Computed values

rutile SnO2 (space group P42/mnm), vacancy of Sn next to interstitial H, charge -2, spin 1/2, about C1 symmetry, nucleus: Sn with 6 O at 1.95 to 2.09 Å, 4.74 Å from the atom with the most spin by HSE06 (remark: the isotropic part lacks core polarization) → principal ¹¹⁹Sn hyperfine value (smallest in size) 10.4 MHz, principal ¹¹⁹Sn hyperfine value (middle in size) 13.1 MHz, principal ¹¹⁹Sn hyperfine value (largest in size) 13.2 MHz